## Hf on Al's site in a stack of amorphous Al2O3 between Mo(110) electrodes with 6.2 more O per nm², 2.3 Å from the electrode's outer plane at interface 1, at a site bonded to 5 O, 8.9×10¹³ per cm²
DFT-r2SCAN results
remark: one site in one model
number of electrons transferred from the defect to the electrode (Bader): 0.45
distance from the Hf atom to its nearest bonded neighbour, O: 2.040 Å
net atomic charge of Hf from Bader analysis: 2.55 e